Computed values

As<sub>2</sub>O<sub>2</sub>S (space group C2/c, monoclinic) was studied in DFT (PBEsol), where its mean distance from the As site to its 3 nearest neighbours equals 2.017 Å.